With PBEsol, we obtain for Ta substituting for Hf (site 1 of 2) in Hf3Si3P8 (Imm2) (1 in 6) a N(E) within ~0.4 eV of E_F of 0.355 states/eV per atom.
Calculations on trigonal intermetallic VAlBi (No. 151) with SevenNet-0 (machine-learned potential) yield a mean atomic volume of 19 Å³/atom.
Calculations on Sb substituting for Se (SbSe) (site 1 of 2) in hexagonal TiNbW2S4Se4 (No. 187) (Sb doping level: 25%) with r²SCAN+D3(BJ)-ATM yield a N(E) within ~0.4 eV of E_F of 0.538 states/eV per atom.
With MACE-MPA-0+D3(BJ) (machine-learned potential), we obtain for trigonal MgCdZnO3 (magnesium cadmium zinc oxide) (No. 156) a ΔE_f of -1.8 eV atom⁻¹.
Calculations on the (001) surface of GeSiO4 (P21) (7.1 Å film) with PBE yield a VBM depth below vacuum of 8.1 eV.
Calculations on a (11-20)-oriented surface of rhombohedral Ga2CS (No. 160) (thickness t = 3.5 Å) with PBE+D3(BJ) yield a VBM depth below vacuum of 5.5 eV.
Calculations on a sheet of Bi2InSbTe3Se3 with PBE+D3(BJ) yield a calculated largest gap near E_F of 0.703 eV and a calculated gap between the highest occupied and lowest unoccupied levels of 0.703 eV.
Calculations on Se substituting for P (SeP) in trigonal Al3PAsSb (No. 156) (sublattice concentration 1/4) with mBJ (remark: doubtful) yield a net magnetic moment of the simulation cell (spin only) of 0.116 μB and a largest local spin magnetic moment μ_spin of 0.004 μB.
Calculations on F substituting for O (FO) (next to 2 Ge and 1 Zr) in orthorhombic Zr2TiGeO8 (No. 47) (sublattice concentration 1/24) with PBE (remark: doubtful) yield a net magnetic moment of the simulation cell (spin only) of 0.132 μB and a largest local spin magnetic moment μ_spin of 0.042 μB.
With PET-OMat-S+D3(BJ) (machine-learned potential), we obtain for a two-dimensional crystal of trigonal bismuth tellurium iodide (No. 156) (1L) a cleavage energy E_cl of 0.3 J/m2.
With PBE0@PBE, we obtain for a sheet of WSSe (P-3m1) (1 layer) (remark: doubtful) an electron affinity (EA) of 2.6 eV.
With r²SCAN, we obtain for a (110)-oriented surface of α-tungsten monoboride (No. 141) (thickness t = 5.6 Å) a workfunction of 4.8 eV.